## C14H14N2O4 (P-1)
r²SCAN+rVV10 results
distance to the next valence band: 0.10 eV

## IrTe2S6 (C2/m)
r²SCAN+rVV10 results
elastic constant (C11): 31.4 GPa
elastic constant (C12): 12.5 GPa
elastic constant (C13): 18.6 GPa
elastic constant (C22): 146 GPa
elastic constant (C23): 30.3 GPa
elastic constant (C33): 65.4 GPa

## Rh5NiMg6 (#71)
r²SCAN results
interband ε2 (3 eV): 8.1
interband ε2 (5 eV): 6.2

## In2AgBaGe (#44)
r²SCAN results
permittivity at 633 nm (ε1): 4.7
permittivity at 633 nm (ε2): 23